Calculated properties

PBEsol predicts that Mg6S4SeTe (P3m1) has a V/N of 25 Å^3/atom.